Fm-3m YH2(110) on I4/mmm Ba2ZrO4(110) | r²SCAN+rVV10 with HSE06 band edges (remark: this method failed a lab check: a barrier's change between two metals on one substrate) | n-SBH: 0.395 eV | p-SBH: 4.21 eV
CrSi2-type niobium digermanide (0001)/orthorhombic RuGa₂(010) contact | r²SCAN+rVV10 with HSE06 band edges (remark: this method failed a lab check: a barrier's change between two metals on one substrate) | n-SBH: 0.747 eV | p-SBH: -0.157 eV
hexagonal titanium(10-10)/B1 magnesium oxide (100) contact | r²SCAN+rVV10 with HSE06 band edges (remark: this method failed a lab check: a barrier's change between two metals on one substrate) | n-SBH: 2.21 eV | p-SBH: 4.49 eV
Fm-3m ThSe(100) on R-3m Al4C3(0001) | r²SCAN+rVV10 with HSE06 band edges (remark: this method failed a lab check: a barrier's change between two metals on one substrate) | n-SBH: 0.447 eV | p-SBH: 1.70 eV